Calculated properties

When Fe2Cr3O8 in P63mc is calculated with r²SCAN+U, the volumetric mass density is 4.87 g/cc and the energy relative to competing phases is 16 meV atom⁻¹.

When NaB3O5 (sodium triborate) in Cc is calculated with GGA-PBE, the ΔH_f is -2.4 eV per atom. When NaB3O5 (phase not stated) is measured, the formation enthalpy is -2.6534 eV/atom (298 K).

When BaNi2Si2 in Cmcm is calculated with r2SCAN meta-GGA, the volumetric mass density is 5.23 g/cc, the energy relative to competing phases is -44 meV atom⁻¹, the energy of cohesion is 4.73 eV per atom and the Fermi-level density of states is 0.31 per eV per atom.

When ordered Ta0.5Nb0.5ON in Pc is calculated with r²SCANh, the mean atomic volume is 11 Å³ per atom.